With EAM (force field), we obtain for Co3Pt2Ni3 (P-4m2) ((001)-plane biaxial strain: +2%) a strain energy per atom of 4.007 meV atom⁻¹ and an average in-plane stress (tensile positive) of 2.603 GPa.
Calculations on Pt2CuAl (P4/mmm) (uniaxial [110] strain of +1.5%) with MACE-MPA-0 (machine-learned potential) yield a strain energy per atom of 2.118 meV atom⁻¹ and a uniaxial stress (tension positive) of 3.104 GPa.
With PET-OMat-S (machine-learned potential), we obtain for BaCaNb2O6 (P4/mmm) (-4.5% biaxial strain in the (001) plane, other dimensions held) a strain energy per atom of 83.81 meV atom⁻¹ and an average in-plane stress (tensile positive) of -24.67 GPa.
Calculations on tetragonal ZnF2 (uniaxial [001] strain of -1.5%) with PBE+D3 yield a strain energy per atom of 0.993 meV atom⁻¹ and a uniaxial stress (tension positive) of -1.747 GPa.
Calculations on ordered Sn1.5Ge0.5SiN4 (Pm) (uniaxial [001] strain of -2%) with SevenNet-0 (machine-learned potential) yield a strain energy per atom of 2.042 meV atom⁻¹ and a uniaxial stress (tension positive) of -2.304 GPa.
With GGA-PBE, we obtain for willemite-II Si3N4 (uniaxial [001] strain of +1.5%) a strain energy per atom of 1.610 meV atom⁻¹ and a uniaxial stress (tension positive) of 3.628 GPa.
With PET-OMat-S (machine-learned potential), we obtain for stannite Cu2CoSnSe4 ((110)-plane biaxial strain: +2.4%) a strain energy per atom of 8.181 meV atom⁻¹ and an average in-plane stress (tensile positive) of 2.334 GPa.
Calculations on rutile TiO2 (P42/mnm) ((100)-plane biaxial strain: +1.2%) with GGA-PBE yield a strain energy per atom of 2.948 meV atom⁻¹ and an average in-plane stress (tensile positive) of 3.686 GPa.
Calculations on ordered Mg0.5Cd0.5HfO3 (R3) (under +3.38% shear between [0001] and [11-20]) with GGA-PBEsol yield a strain energy per atom of 2.196 meV atom⁻¹ and a stress in shear of 1.718 GPa.
With PET-OMAD-S+D3(BJ) (machine-learned potential), we obtain for 3C-AlN ((001)-plane biaxial strain: -0.8%) a strain energy per atom of 1.136 meV atom⁻¹ and an average in-plane stress (tensile positive) of -2.251 GPa.
With PW91, we obtain for RuCoAl2 (I4/mmm) (uniaxial [100] strain of +1%) a strain energy per atom of 1.115 meV atom⁻¹ and a uniaxial stress (tension positive) of 2.770 GPa.
With GGA-PBE, we obtain for alpha-CsSnI3 (Pm-3m) (-0.8% uniaxial strain along [001]) a strain energy per atom of 0.369 meV atom⁻¹ and a uniaxial stress (tension positive) of -0.293 GPa.
With GGA-PBEsol, we obtain for an ultrathin sheet of AlCl3 (+1% equibiaxial in-plane strain) a strain energy per atom of 1.135 meV atom⁻¹ and a mean in-plane stress (σxx + σyy)/2 (negative in compression) of 0.512 N/m.
With GGA-PBEsol, we obtain for LiAgSe (P4/nmm) ((001)-plane biaxial strain: -1%) a strain energy per atom of 1.176 meV atom⁻¹ and an average in-plane stress (tensile positive) of -1.048 GPa.
Calculations on Fe2Co3Ni3 (P-4m2) ((001)-plane biaxial strain: +0.75%) with MEAM (force field) yield a strain energy per atom of 1.009 meV atom⁻¹ and an average in-plane stress (tensile positive) of 1.880 GPa.
Calculations on Bi6Te5Se (P3m1) (+2% uniaxial strain along [1-100]) with LDA yield a strain energy per atom of 2.202 meV atom⁻¹ and a uniaxial stress (tension positive) of 1.102 GPa.
With GGA-PBE, we obtain for ScPb2NbO6 (Amm2) ((100)-plane biaxial strain: -3%) a strain energy per atom of 13.83 meV atom⁻¹ and an average in-plane stress (tensile positive) of -5.383 GPa.
Calculations on Ti3SiO8 (P2/m) ((001)-plane biaxial strain: -3.6%) with rigid-ion Morse (force field) yield a strain energy per atom of 37.86 meV atom⁻¹ and an average in-plane stress (tensile positive) of -17.59 GPa.
Calculations on FeNi5 (P-3m1) (uniaxial [0001] strain of +1.2%) with EAM (force field) yield a strain energy per atom of 1.413 meV atom⁻¹ and a uniaxial stress (tension positive) of 3.390 GPa.
With r²SCAN, we obtain for γ-TiH (P42/mmc) ((001)-plane biaxial strain: -2.4%) (remark: doubtful) a strain energy per atom of 7.645 meV atom⁻¹.
Calculations on tetradymite-type Sb2SeTe2 (uniaxial [11-20] strain of -1.5%) with LDA yield a strain energy per atom of 1.447 meV atom⁻¹ and a uniaxial stress (tension positive) of -1.032 GPa.
Calculations on ordered Ta0.5Nb0.5WS2Se2 (P-6m2) ((0001)-plane biaxial strain: -0.8%) with optB88-vdW (remark: doubtful: it includes the strain energy of another functional's geometry) yield a strain energy per atom of 9.319 meV atom⁻¹.
Calculations on ordered Hf1.5Ti0.5AlC (P3m1) ((10-10)-plane biaxial strain: +0.75%) with PET-MAD-S 1.6 (machine-learned potential) yield a strain energy per atom of 1.676 meV atom⁻¹ and an average in-plane stress (tensile positive) of 2.295 GPa.
Calculations on Mn3O4 (I41/amd) (uniaxial [001] strain of -1.5%) with MACE-MPA-0 (machine-learned potential) (remark: not the ground state) yield a strain energy per atom of 0.602 meV atom⁻¹ and a uniaxial stress (tension positive) of -1.059 GPa.